hexagonal MnV3Nb2 (#194) was studied in DFT-r2SCAN, where its mean Nb Bader volume equals 16.6 Å^3, its mean V Bader volume equals 13.0 Å^3 and its mean Mn Bader volume equals 16.2 Å^3.